{"formula": "Ti9In3O2", "sg": "P-3m1", "case": "neutral In-on-Ti antisite (13-fold site), 28-atom cell", "xc": "mTASK", "N(E) within ~0.4 eV of E_F [states/eV per atom]": 0.759}
{"formula": "Ba2FeWO6 double perovskite", "sg": "Fm-3m", "case": "nickel replacing iron, 1 out of 4", "xc": "DFT-PBEsol", "N(E) within ~0.4 eV of E_F [states/eV per atom]": 0.272, "near-E_F spin polarization [%]": -99.75, "net spin magnetic moment per cell [Bohr magnetons]": 14, "largest single-site spin moment (m_max) [Bohr magnetons]": 3.668}
{"formula": "In3GaAl2N4P2", "sg": "C2", "xc": "DFT-r2SCAN", "N(E) within ~0.4 eV of E_F [states/eV per atom]": 0.064, "energy relative to the composition-weighted average of Ga2AlN2P and In2AlN2P in their Imm2 forms [meV per atom]": 10.63}
{"formula": "TiNb2WAl12", "sg": "Cmm2", "xc": "HSE12s", "N(E) within ~0.4 eV of E_F [states/eV per atom]": 0.145}
{"formula": "Sr3Ti2RuO9", "sg": "P-3m1", "case": "barium replacing strontium (site 2 of 2), 1 out of 6", "xc": "DFT-PBEsol", "N(E) within ~0.4 eV of E_F [states/eV per atom]": 0.223, "near-E_F spin polarization [%]": -32.88, "net spin magnetic moment per cell [Bohr magnetons]": 3.997, "largest single-site spin moment (m_max) [Bohr magnetons]": 1.149}
{"formula": "ZrPtZn2", "sg": "F-43m", "case": "silver replacing zinc (next to 4 Pt and 4 Zn), 1 out of 16", "xc": "DFT-r2SCAN", "N(E) within ~0.4 eV of E_F [states/eV per atom]": 0.416}
{"formula": "Ti2TaW2N5", "sg": "P3m1", "xc": "DFT-HSE06", "N(E) within ~0.4 eV of E_F [states/eV per atom]": 0.326}
{"formula": "Ti3MoCo2Si3", "sg": "Amm2", "xc": "DFT-HSE06", "N(E) within ~0.4 eV of E_F [states/eV per atom]": 0.356}
{"formula": "Si2CGe", "sg": "Pmm2", "case": "Sn substituting for Si (site 6 of 6), 1 in 24", "xc": "DFT-HSE06", "N(E) within ~0.4 eV of E_F [states/eV per atom]": 0.067}
{"formula": "Hf5Zn", "sg": "P4/mmm", "case": "neutral hafnium vacancy defect (site 2 of 3), 24-atom host supercell", "xc": "DFT-r2SCAN", "N(E) within ~0.4 eV of E_F [states/eV per atom]": 1.031}
{"formula": "V7Pt", "sg": "Im-3m", "case": "palladium replacing platinum, 1 out of 4", "xc": "DFT-r2SCAN", "N(E) within ~0.4 eV of E_F [states/eV per atom]": 1.147}
{"formula": "Cu7Al", "sg": "Fm-3m", "case": "neutral hydrogen interstitial, 32-atom host supercell", "xc": "DFT-r2SCAN", "N(E) within ~0.4 eV of E_F [states/eV per atom]": 0.270}
{"formula": "Ti2NiAl", "sg": "I4/mmm", "case": "neutral Al vacancy, 32-atom cell", "xc": "DFT-HSE06", "N(E) within ~0.4 eV of E_F [states/eV per atom]": 0.688}
{"formula": "TiPdGe", "sg": "P-62m", "case": "lead replacing germanium (next to 6 Pd and 3 Ti), dopant: Pb, 11.1%", "xc": "r2SCAN+SOC", "remark": "doubtful: the average over energy may be far from the value at the Fermi level itself, and can even change the other way", "N(E) within ~0.4 eV of E_F [states/eV per atom]": 0.582}
{"formula": "Pd2AgZn", "sg": "P4/mmm", "xc": "DFT-PBEsol", "N(E) within ~0.4 eV of E_F [states/eV per atom]": 0.253}
{"formula": "Sr2Pd3AgBi4", "sg": "P-4m2", "case": "neutral palladium antisite on the bismuth site (site 3 of 3), 30-atom host supercell", "xc": "BEEF-vdW", "N(E) within ~0.4 eV of E_F [states/eV per atom]": 0.508}